DFT results

Ga on Si's site next to a vacancy of Si in diamond cubic Si [Fd-3m] (in the lowest form on its migration path) was studied in hybrid DFT (HSE06) (remark: the same calculation in r2SCAN missed its lab check), where its lowest principal value of the elastic dipole (positive if it expands the crystal) (charge -1, Fermi level at the valence band top) equals -9.7 eV, its middle principal value of the elastic dipole (positive if it expands the crystal) (charge -1, Fermi level at the valence band top) equals -2.8 eV and its highest principal value of the elastic dipole (positive if it expands the crystal) (charge -1, Fermi level at the valence band top) equals -2.8 eV. A vacancy of In in InGaZnO4 [P2/m] (with its cations ordered, in its lowest form at each charge) was studied in HSEsol (remark: a doubtful state; the supercell may bias an open shell's anisotropy; not checked against measurements), where its lowest principal value of the elastic dipole (positive if it expands the crystal) (charge 0) equals 0.9 eV, its middle principal value of the elastic dipole (positive if it expands the crystal) (charge 0) equals 4.0 eV and its highest principal value of the elastic dipole (positive if it expands the crystal) (charge 0) equals 13.2 eV. A P interstitial defect (P_i) in HfO2 [#29] (lowest-energy state along the hop path) was studied in DFT (r2SCAN) (remark: a rival form or path lies close; not checked against measurements), where its lowest principal value of the elastic dipole (positive if it expands the crystal) (charge -1, Fermi level at the valence band top) equals 19.2 eV, its middle principal value of the elastic dipole (positive if it expands the crystal) (charge -1, Fermi level at the valence band top) equals 33.7 eV and its highest principal value of the elastic dipole (positive if it expands the crystal) (charge -1, Fermi level at the valence band top) equals 38.9 eV. Interstitial C in Mo [Im-3m] (in the lowest form on its migration path) was studied in DFT-PBEsol (remark: this method missed its lab check), where its lowest principal value of the elastic dipole (positive if it expands the crystal) equals 8.3 eV, its middle principal value of the elastic dipole (positive if it expands the crystal) equals 8.3 eV and its highest principal value of the elastic dipole (positive if it expands the crystal) equals 26.1 eV.